Calculated properties

1. In₃Ag₂Au₅ (C2/c): MACE-MPA-0 (machine-learned potential) average volume per atom 20 Å3/atom
2. SnWS₃Se (Imm2), (110) surface plane, 10.2 Å film: HSE06 density of states N(E) averaged over approximately E_F ± 0.2 eV 0.180 states/eV per atom
3. L12 InAg₃, point defect Nb(Ag), 1 in 24: PBEsol+DMFT maximum PM-phase persistent d-shell moment 0.297 μB, instantaneous d-shell moment (maximum over sites) 1.879 μB
4. Zn₃Fe₃NbZr₅ (Cmm2): PBEsol+DMFT maximum PM-phase persistent d-shell moment 0.938 μB, instantaneous d-shell moment (maximum over sites) 1.917 μB, QP mass enhancement 1.875
5. Bi₂PdY (P4/nmm), (100) surface plane, 6.9 Å film: r2SCAN specific surface energy 0.8 J/m²
6. Au8Cu6InGa (Cmmm): TM (remark: doubtful: it includes the strain energy of another functional's geometry) formation energy from the elements -0.1 eV/atom
7. CuLaO₃ (Pbcm), (010) surface plane, 19.0 Å film: r²SCAN+D3(BJ) calculated minimum direct energy gap 1.093 eV
8. Ga₂ZnY₃ (P-3m1), neutral point defect V(Y) (next to 5 Ga and 3 Zn), 36-atom cell: HSE06 density of states N(E) averaged over approximately E_F ± 0.4 eV 0.480 states/eV per atom
9. AlScYN₃ (P3m1), neutral point defect V(N) (site 2 of 6), 48-atom cell, from the pure elements: PBEsol (remark: doubtful) formation energy 2.4 eV
10. Nb₂Mg₂O₇ (C2/m), (010) surface plane, 4.4 Å film: vdW-DF-C09 E_vac − E_VBM 6.4 eV
11. Ac₂SrS₂H₄ (I4/mmm), (100) surface plane, 4.2 Å film: vdW-DF-cx electron affinity (EA) 2.2 eV
12. TaCoNiSi3 (R3m): LDA (remark: doubtful: the average over energy may be far from the value at the Fermi level itself, and can even change the other way) density of states N(E) averaged over approximately E_F ± 0.4 eV 0.273 states/eV per atom